RbReCl6 (R-3), +1% biaxial strain in the (10-10) plane, other dimensions held by SevenNet-0 (machine-learned potential) => E(ε) − E(0) 0.294 meV/atom, average of the two in-plane principal stresses (tension taken as positive) 0.151 GPa
tetragonal InAl₂PAs₂ (I4̄m2, No. 119), -3% [110] uniaxial strain by GGA-PBEsol => E(ε) − E(0) 4.273 meV/atom, σ_uniaxial (tensile > 0) -1.845 GPa
w-boron nitride, +2.4% [11̄00] uniaxial strain by PET-OMat-S (machine-learned potential) => E(ε) − E(0) 9.244 meV/atom, σ_uniaxial (tensile > 0) 20.29 GPa
Mg2Zn2S3Se (Pm), +1.6% uniaxial strain along [010] by r²SCAN => E(ε) − E(0) 1.219 meV/atom, σ_uniaxial (tensile > 0) 1.105 GPa
rhombohedral ordered In₀.₆Al₀.₄P₀.₄Sb₀.₆ (R3m, No. 160), -1.5% [11̄00] uniaxial strain by GGA-PBEsol => E(ε) − E(0) 1.308 meV/atom, σ_uniaxial (tensile > 0) -0.999 GPa
NaCl-type stannous selenide, ε = +2.4% along [110], all other strain components zero by BEEF-vdW => E(ε) − E(0) 3.838 meV/atom, σ_uniaxial (tensile > 0) 1.753 GPa
BaCaAs2 (P-6m2), +2% uniaxial strain along [1-100] by PET-OMat-S+D3(BJ) (machine-learned potential) => E(ε) − E(0) 1.588 meV/atom, σ_uniaxial (tensile > 0) 0.893 GPa
monoclinic Sr₅MgS₆ (C2/m, No. 12), -2.4% [010] uniaxial strain by PET-OMat-S (machine-learned potential) => E(ε) − E(0) 3.516 meV/atom, σ_uniaxial (tensile > 0) -1.798 GPa
hexagonal Cu₃Sn (P6₃/mmc, No. 194), +1.5% isotropic strain within the (112̄0) plane by r²SCAN+rVV10 => E(ε) − E(0) 2.713 meV/atom, average of the two in-plane principal stresses (tension taken as positive) 2.175 GPa
MgCd2O3 (P-3m1), +1.5% biaxial strain in the (0001) plane, other dimensions held by GGA-PBEsol => E(ε) − E(0) 4.856 meV/atom, average of the two in-plane principal stresses (tension taken as positive) 4.573 GPa
rhombohedral MgSe₂ (R3̄m, No. 166), (0001) plane strained biaxially by +3.6%, remaining dimensions unchanged by PET-OMat-S (machine-learned potential) => E(ε) − E(0) 17.85 meV/atom, average of the two in-plane principal stresses (tension taken as positive) 2.892 GPa
tetragonal AgCuIn₂Te₄ (I4̄2m, No. 121), +2% isotropic strain within the (001) plane by GGA-PBEsol => E(ε) − E(0) 3.607 meV/atom, average of the two in-plane principal stresses (tension taken as positive) 0.914 GPa
half-Heusler ZrNiGe (F-43m), +1.5% biaxial strain in the (001) plane by GGA-PBEsol => E(ε) − E(0) 6.464 meV/atom, average of the two in-plane principal stresses (tension taken as positive) 4.205 GPa
tetragonal LaAgMo₂O₈ (silver lanthanum double molybdate) (I4̄, No. 82), (001) plane strained biaxially by +3%, remaining dimensions unchanged by GGA-PBEsol => E(ε) − E(0) 13.16 meV/atom, average of the two in-plane principal stresses (tension taken as positive) 4.685 GPa
alpha-dimagnesium tricarbide, (001) plane strained biaxially by -3.6%, remaining dimensions unchanged by r²SCAN+rVV10 => E(ε) − E(0) 28.33 meV/atom, average of the two in-plane principal stresses (tension taken as positive) -10.70 GPa
tetragonal ordered In₀.₂₅Ga₀.₂₅Al₀.₅N (P4̄2m, No. 111), +2% isotropic strain within the (001) plane by PBEsol+D3(BJ) => E(ε) − E(0) 5.795 meV/atom, average of the two in-plane principal stresses (tension taken as positive) 4.067 GPa
MnP-type palladium monosilicide (Pnma, No. 62), -1.2% isotropic strain within the (100) plane by GGA-PBEsol (remark: doubtful) => E(ε) − E(0) 3.656 meV/atom
MgZn4Se2Te3 (I-4m2), +1.2% uniaxial strain along [001] by r²SCAN => E(ε) − E(0) 0.496 meV/atom, σ_uniaxial (tensile > 0) 0.498 GPa
In6P3AsSb2 (P3m1), -1.5% uniaxial strain along [1-100] by GGA-PBEsol => E(ε) − E(0) 1.174 meV/atom, σ_uniaxial (tensile > 0) -0.951 GPa
tetragonal LaPdMnGe₂ (I4̄m2, No. 119), (110) plane strained biaxially by +2%, remaining dimensions unchanged by SevenNet-0 (machine-learned potential) => E(ε) − E(0) 8.432 meV/atom, average of the two in-plane principal stresses (tension taken as positive) 3.351 GPa
zinc-blende InSb (F-43m), +3% biaxial strain in the (111) plane by DFT-LDA => E(ε) − E(0) 16.76 meV/atom, average of the two in-plane principal stresses (tension taken as positive) 2.530 GPa
wurtzite BeO (P63mc), +2% biaxial strain in the (10-10) plane by MS-B86bl => E(ε) − E(0) 7.886 meV/atom, average of the two in-plane principal stresses (tension taken as positive) 9.088 GPa
magnesium metasilicate post-perovskite (Cmcm, No. 63), applied [010]–[100] shear of +3.38% by rigid-ion Morse (force field) => E(ε) − E(0) 1.104 meV/atom, shearing stress 1.208 GPa
rhombohedral Zr₃N₄ (trizirconium tetranitride) (R3̄m, No. 166), +1.6% isotropic strain within the (0001) plane by DFT-LDA => E(ε) − E(0) 8.647 meV/atom, average of the two in-plane principal stresses (tension taken as positive) 7.099 GPa